DFT results

K2VBr3F (Immm), on the lattice of K2VCl3F; PBEsol+DMFT; largest screened d-shell local moment in the paramagnetic phase 2.961 μB; highest instantaneous on-site magnetic moment of the d electrons 3.028 μB
TiSc2SrO6 (P-3m1); PBEsol+DMFT; largest screened d-shell local moment in the paramagnetic phase 0.000 μB; highest instantaneous on-site magnetic moment of the d electrons 1.143 μB
Ti2Ta2CN3 (Pm), using the Ta2W2CN3 cell parameters; PBEsol+DMFT; largest screened d-shell local moment in the paramagnetic phase 0.198 μB; highest instantaneous on-site magnetic moment of the d electrons 1.455 μB; quasiparticle mass enhancement factor m*/mb 1.164
Ru5Ge (P2/m), [010] axis strained uniaxially by +2%; PBEsol+DMFT; largest screened d-shell local moment in the paramagnetic phase 0.236 μB; highest instantaneous on-site magnetic moment of the d electrons 1.587 μB; quasiparticle mass enhancement factor m*/mb 1.233